Calculated properties

According to ωB97X-D3(BJ), the gas-phase reaction of Mo(C6H6)(CO)2 with HCl giving the oxidative-addition product MoH(C6H6)Cl(CO)2 (remark: the path may end in a higher isomer of the product) has a reaction entropy at 298 K and 1 bar of -141.4 J/(mol K) and a zero-point contribution to the reaction enthalpy of 8.4 kJ/mol. At the ωB97X-D3(BJ) level, the gas-phase ligand exchange via proton transfer MoF6 + HN(CH3)2 → Mo(N(CH3)2)F5 + HF shows a reaction entropy at 298 K and 1 bar of 2.8 J/(mol K). At the ωB97X-D3(BJ) level, the gas-phase reaction Hf(MeCp)2(CH3)2 + Si(NH2)4 → Hf(MeCp)(CH3)2(NH2) + Si(NH2)3(cyclo[C(CH3)CHCHCHCH]) (second reactant: a molecular model of an amino group; surface modeled: silicon nitride) shows a reaction entropy at 298 K and 1 bar of 70.9 J/(mol K) and a zero-point contribution to the reaction enthalpy of -15.1 kJ/mol. According to ωB97X-D3(BJ), the gas-phase protolysis SiH3F + H2 → SiH4 + HF has a reaction entropy at 298 K and 1 bar of 9.2 J/(mol K) and a zero-point contribution to the reaction enthalpy of 8.2 kJ/mol. At the ωB97X-D3(BJ) level, the vapor-phase conversion of TaH3Cl2 and SiH4 into TaH4Cl and SiH3Cl by exchange of ligands shows a reaction entropy at 298 K and 1 bar of 20.1 J/(mol K) and a zero-point contribution to the reaction enthalpy of -5.1 kJ/mol. According to ωB97X-D3(BJ), Ga(CH3)2I + HI → Ga(CH3)I2 + CH4 (gas-phase protonolysis) has a reaction entropy at 298 K and 1 bar of -8.8 J/(mol K) and a zero-point contribution to the reaction enthalpy of 11.4 kJ/mol. At the ωB97X-D3(BJ) level, the gas-phase oxygen transfer Cu(acac) + N2O → CuO(acac) + N2 (acac: acetylacetonate) shows a reaction entropy at 298 K and 1 bar of 11.4 J/(mol K) and a zero-point contribution to the reaction enthalpy of -9.1 kJ/mol. At the ωB97X-D3(BJ) level, the gas-phase oxidative addition Rh(EtCp)(CO) + GeH4 → RhH(EtCp)(GeH3)(CO) shows a reaction entropy at 298 K and 1 bar of -160.4 J/(mol K) and a zero-point contribution to the reaction enthalpy of 11.6 kJ/mol. According to ωB97X-D3(BJ), TaCl4I + HI → TaCl3I2 + HCl (gas-phase protonolysis) has a reaction entropy at 298 K and 1 bar of -3.4 J/(mol K) and a zero-point contribution to the reaction enthalpy of 1.9 kJ/mol. According to ωB97X-D3(BJ), the reaction Pt(CH3)2(CO)2(g) + Si2H6(g) → Pt(SiH3)(CH3)(CO)2(g) + SiH3CH3(g) has a reaction entropy at 298 K and 1 bar of -4.1 J/(mol K) and a zero-point contribution to the reaction enthalpy of 1.7 kJ/mol. According to ωB97X-D3(BJ), the gas-phase protolysis WH(CH3O)Cp2 + CH3OH → W(CH3O)2Cp2 + H2 has a reaction entropy at 298 K and 1 bar of -56.4 J/(mol K) and a zero-point contribution to the reaction enthalpy of -18.5 kJ/mol. At the ωB97X-D3(BJ) level, the vapor-phase conversion of RhHF5 and BH3 into RhH2F4 and BH2F by exchange of ligands (remark: a species has a lower, rearranged form; a species is a high-lying quartet, not what would really form) shows a reaction entropy at 298 K and 1 bar of 22.2 J/(mol K) and a zero-point contribution to the reaction enthalpy of -11.1 kJ/mol. According to ωB97X-D3(BJ), the gas-phase protolysis SiH(N(CH3)2)3 + HI → SiI(N(CH3)2)3 + H2 has a reaction entropy at 298 K and 1 bar of -23.8 J/(mol K) and a zero-point contribution to the reaction enthalpy of -5.8 kJ/mol. At the ωB97X-D3(BJ) level, the gas-phase protolysis Mo(N(CH3)2)4 + CH3CH(CH3)OH → Mo(CH3CH(CH3)O)(N(CH3)2)3 + HN(CH3)2 shows a reaction entropy at 298 K and 1 bar of -3.3 J/(mol K) and a zero-point contribution to the reaction enthalpy of 4.3 kJ/mol. According to ωB97X-D3(BJ), the gas-phase ligand exchange via proton transfer TaBr5 + (CH3)2NNH2 → Ta(CH3N(CH3)NH)Br4 + HBr has a reaction entropy at 298 K and 1 bar of -23.5 J/(mol K) and a zero-point contribution to the reaction enthalpy of -12.2 kJ/mol. According to ωB97X-D3(BJ), the reaction Ti(CH3)Cl3(g) + Si2Cl6(g) → Ti(SiCl3)Cl3(g) + SiCl3CH3(g) has a reaction entropy at 298 K and 1 bar of 0.6 J/(mol K) and a zero-point contribution to the reaction enthalpy of 4.5 kJ/mol. At the ωB97X-D3(BJ) level, the gas-phase abstraction Ni(Me-amd)2 + OH → Ni(CH3NC(CH2)NCH3)(Me-amd) + H2O (Me-amd: N,N'-dimethylacetamidinate) shows a reaction entropy at 298 K and 1 bar of 17.9 J/(mol K) and a zero-point contribution to the reaction enthalpy of -3.7 kJ/mol.